Simulation summary

compound, theory, work of separation (WoS) [J m⁻²], shortest film–substrate distance [angstrom], interfacial dipole [eV]
rhombohedral NaLuS2(10-14) on monoclinic Bi2Se3O10(100), r2SCAN+rVV10, 0.746, 2.22, -1.38